Crystal, System, Theory, Remark, Initial-state chemical shift of the O 1s binding energy from its mean in the defect-free film [eV], Initial-state O 1s core-level shift (CLS) from the same atom's binding energy in the pristine structure [eV]
a-In–Ga–Zn–O with cation ratio In:Ga:Zn = 2:1:3, "O atom (bonded to 2 Ga and 2 Zn; 2.57 Å from the defect) at an O vacancy (charge +2; the missing O was bonded to 1 In, 1 Ga and 2 Zn; nearest metals Zn at 2.1 Å, Zn at 2.3 Å, In at 2.4 Å, Ga at 2.4 Å and Zn at 3.3 Å)", r²SCAN, "not checked against measurements; a learned potential made the glass; without the cell's charged background, about 0.2 eV higher per unit of positive charge; with the core hole its sign may differ", 1.23, 0.99